Calculated properties

Within optB86b-vdW, hexagonal YPd2Al [P6_3/mmc] is found to have a volume per atom of 18.6 A^3/atom.
Within DFT-PBEsol, tetragonal La8AgAuAl2 [I4/mmm] ([100], [001] shear strain component = +3%) is found to have a lowest optical phonon frequency at Γ (imaginary shown as negative) of 37.32 cm⁻¹.